[r²SCAN+U] AlPO4 (P6_3mc, hexagonal): ρ = 1.93 g/cm3, formation energy ΔE_cp relative to the most competing phases = 24 meV per atom [expt.: AlPO4 (phase not stated): density = 2.56 g/cm³ (296 K)]
[r²SCAN+rVV10] W2Be10C7 (R-3m, rhombohedral): theoretical bandgap energy = 0.00 eV
[DFT-r2SCAN] CsMnCu3Au4 (Cm): largest atomic magnetic moment = 4.04 Bohr magnetons, magnetization = 0.00 T, Fermi-level spin polarization magnitude = 0.0 %, ferromagnetic stabilization energy relative to the lowest competing magnetic order = -21 meV per magnetic atom
[r²SCAN+rVV10] Cs3As (I4/m): ρ = 3.44 g/cm3, formation energy ΔE_cp relative to the most competing phases = 60 meV per atom, cohesion energy = 1.75 eV per atom, density of states at the Fermi level = 0.59 per eV per atom